Calculated properties

crystal & space group & system & functional & result \\
\hline
CdMgSSe & Pmm2 & - & r²SCANh & calculated E$_{g}$ 2.73 eV \\
SrCa6Cd & P4/mmm & +0.8% biaxial strain in the (001) plane & GGA-PBEsol & out-of-plane strain normal to (001) -1.206 % \\